Task: estimate the r²SCAN result for the (112̄3) surface plane of rhombohedral Zr₂PtAl₃ (R3̄m, No. 166).
Answer: γ_surf 1.92 J m⁻²

Q: What does r²SCAN give for the (213̄1) surface plane of rhombohedral PdTi₁₅S₃₂ (R3m, No. 160) (remark: may be polar)?
A: The γ_surf is 0.64 J m⁻².